Task: estimate the GGA-PBEsol result for rhombohedral RbZn4P3 in R-3m (constrained to the KZn4P3 lattice).
Answer: bulk modulus K 64 GPa

Task: estimate the MACE-MPA-0 (machine-learned potential) result for hexagonal Y3FeIn5 in P-62m (remark: not the ground state).
Answer: bulk modulus K 62 GPa

Task: estimate the MACE-MPA-0 (machine-learned potential) result for RuRhFe2P4 in Pm.
Answer: bulk modulus K 189 GPa

Q: What does r²SCAN give for tetragonal lanthanum orthoniobate (LaNbO4) in I4_1/amd?
A: The bulk modulus K is 118 GPa.
When LaNbO4 (C2/c) is measured, the bulk modulus is 111 GPa.

Task: estimate the rVV10 result for USi3 in Pm-3m.
Answer: bulk modulus K 123 GPa

Task: estimate the r²SCAN result for tetragonal Sc2Pd9Ga in P4/mmm.
Answer: bulk modulus K 164 GPa

Q: What does r²SCAN+rVV10 give for trigonal Mn2Ga2Se5 in P-3m1 (remark: not the ground state)?
A: The bulk modulus K is 42 GPa.

Task: estimate the PET-OMat-S (machine-learned potential) result for Cs2Lu2Bi2S in I4/mmm.
Answer: bulk modulus K 24 GPa

Task: estimate the PET-OMat-S (machine-learned potential) result for rhombohedral Sn2C9Si5 in R3m.
Answer: bulk modulus K 153 GPa

Task: estimate the r²SCAN result for tetragonal NbRu4Al3 in P4/mmm.
Answer: bulk modulus K 233 GPa

Task: estimate the PET-OMat-S (machine-learned potential) result for tetragonal PbCdSe2 in P4/mmm.
Answer: bulk modulus K 48 GPa

Task: estimate the SevenNet-0 (machine-learned potential) result for rhombohedral CoCu4Al2 in R-3m.
Answer: bulk modulus K 120 GPa

Q: What does r²SCAN give for orthorhombic Rh5RuAl6 in Cmmm?
A: The bulk modulus K is 217 GPa.

Q: What does PET-OMat-S (machine-learned potential) give for monoclinic HfTa2Se4 in C2/m?
A: The bulk modulus K is 95 GPa.

Task: estimate the MACE-MPA-0 (machine-learned potential) result for tetragonal SrCoZnGa2 in P4/mmm.
Answer: bulk modulus K 68 GPa

Q: What does MACE-MPA-0 (machine-learned potential) give for HfZrIr2Co2Tl2 in P-4m2?
A: The bulk modulus K is 165 GPa.

Task: estimate the PBEsol+D3 result for tetragonal Ag2BrI in P4/mmm.
Answer: bulk modulus K 64 GPa

Task: estimate the SevenNet-0 (machine-learned potential) result for orthorhombic ScFeC2 in Amm2.
Answer: bulk modulus K 149 GPa

Task: estimate the r²SCAN result for rhombohedral KB2SbO6 in R-3.
Answer: bulk modulus K 66 GPa

Task: estimate the GGA-PBEsol result for monoclinic AlCu5 in P2/m.
Answer: bulk modulus K 155 GPa

Q: What does r²SCAN give for tetragonal KLaTe4 in P4/nbm?
A: The bulk modulus K is 26 GPa.

Task: estimate the HSE result for tetragonal Rb2SnBr2I2 in I4/mmm (constrained to the Rb2GeBr2I2 lattice).
Answer: bulk modulus K 22 GPa

Q: What does EAM (force field) give for Cu4Ag5 in I4/mmm?
A: The bulk modulus K is 118 GPa.

Q: What does GGA-PBEsol give for cubic Ba2WInO6 in Fm-3m?
A: The bulk modulus K is 160 GPa.